{"formula": "SmPd5Ag4", "sg": "Cmmm", "xc": "r2SCAN", "resistivity ρ at 300 K [μΩ·cm]": 6.2}
{"formula": "B2 TiRu", "sg": "Pm-3m", "case": "spin-orbit: if heavy", "xc": "r2SCAN", "ρ(300 K) for 8 nm × 8 nm wire (r2SCAN, SOC-corrected where applicable) [μΩ·cm]": 25.9}
{"formula": "monoclinic PdNa₂C₄", "sg": "No. 12", "xc": "HSEsol", "volume per atom [A^3/atom]": 15.2}
{"formula": "tetragonal AlZnIr", "sg": "No. 107", "xc": "HSE06", "largest site-resolved magnetic moment [Bohr magnetons]": 0.09, "μ_0M_s [T]": 0.02}
{"formula": "monoclinic TaNi₂Nd₃O₉", "sg": "No. 14", "xc": "Boltzmann equation in r2SCAN+U", "coherence fraction κ_C/κ_L at 300 K (r2SCAN+U, BTE) [%]": 18.65}
{"formula": "Na3SnBi2", "sg": "P4/mmm", "xc": "r2SCAN+rVV10", "transparency bandwidth above the lowest plasmon energy [eV]": 0.13, "width of the photon-energy range with indefinite permittivity [eV]": 1.39, "CIE 1976 a,b chroma": 3, "perceptual lightness L*": 87, "a* value": 0.00, "colour coordinate b*": -3}
{"formula": "MgZrSb2O8", "sg": "Immm", "xc": "DD-r2SCANH with spin-orbit coupling", "computed bandgap [eV]": 4.75}
{"formula": "monoclinic NiRbO₂", "sg": "No. 12", "case": "temperature: 300", "xc": "Boltzmann equation in r2SCAN+U", "average phonon linewidth-to-frequency ratio at 300 K from the Boltzmann transport equation with r2SCAN+U [%]": 3.32, "coherence fraction κ_C/κ_L at 300 K (r2SCAN+U, BTE) [%]": 3.95}
{"formula": "cubic Cu₃Ge₂Si₃P₆", "sg": "No. 217", "xc": "HSE06", "computed lowest direct bandgap [eV]": 1.00}
{"formula": "orthorhombic SnGeO₄", "sg": "No. 65", "xc": "HSE06", "computed bandgap [eV]": 2.97}
{"formula": "tetragonal Pd₄BaSb₄", "sg": "No. 87", "xc": "r2SCAN", "formation energy from the elements [eV atom⁻¹]": -0.57}
{"formula": "CuAu-ordered AlGaN₂", "xc": "an optimally tuned hybrid with spin-orbit coupling", "computed bandgap [eV]": 4.72}